DFT results

1. trigonal ditantalum nitride (P-3m1), unsupported Ø 1.15 nm nanowire with [2-1-10] axial orientation, made, 24 atoms per repeat, as Ta16N8, 300 K, current along the wire: PBEsol on rescaled r2SCAN geometries (remark: not checked against measurements) ballistic conductance (Fermi level shifted by -0.2 eV) 7.21 G₀, ballistic conductance (Fermi level shifted by -0.1 eV) 6.32 G₀, ballistic conductance (Fermi level shifted by +0.1 eV) 5.43 G₀, ballistic conductance (Fermi level shifted by +0.2 eV) 7.17 G₀
2. O vacancy near the amorphous SiO2/β-Ga2O3(-201) interface, 1.0 Å into the β-Ga2O3 from interface 1: TASK (remark: one site in one model; shallow levels aren't counted) stable charge with the Fermi level at the VBM of β-Ga2O3 2 e, stable charge with the Fermi level at the CBM of β-Ga2O3 0.00 e
3. bixbyite indium oxide, complex of substitutional Si on the In site and substitutional Si on the In site, charge +2, C1 symmetry, further mode above the host's phonon bands: the only one, largest on an O with 3 In as neighbours: DFT (r2SCAN) (remark: further local modes may be missing) harmonic wavenumber 674 cm-1
4. tetragonal hafnium silicate (I4_1/amd), complex of antisite Si on the Hf sublattice and antisite Si on the Hf sublattice, charge +2, spin 1, about C1 symmetry, nucleus: Si with 4 O at 1.60 to 1.70 Å, 1.7 Å from the atom with the most spin: hybrid DFT (HSE06) (remark: the isotropic part lacks core polarization) principal ²⁹Si hyperfine value (smallest in size) 15.5 MHz, principal ²⁹Si hyperfine value (middle in size) 16.6 MHz, principal ²⁹Si hyperfine value (largest in size) 17.3 MHz